Computed values

| Formula | Symmetry | Functional | Result |
|---|---|---|---|
| monoclinic Na2ZnRh2O6 | C2/m | r²SCAN | computed band gap 0.11 eV |
| monoclinic MoO2(HPO4)·H2O | P21/m | GW (G0W0 from r2SCAN) | computed least direct gap 6.19 eV; quasiparticle weight at valence top 0.77; quasiparticle weight at conduction bottom 0.79; computed band gap with spin-orbit coupling 5.99 eV; computed least direct gap with spin-orbit coupling 6.19 eV |
| rhombohedral ZrTi2Zn9 | R-3m | r²SCAN | largest spin moment within a sphere 0.99 μB |
| monoclinic Cs2BaCeO4 | P2/m | r²SCAN | electron density of states mass 21 m_e; effective density of conduction states at 300 K 2.4e+21 per cm³; distance to the next conduction band 0.02 eV; hole mass 1.7 m_e; hole density of states mass 4.0 m_e; effective density of valence states at 300 K 2e+20 per cm³ |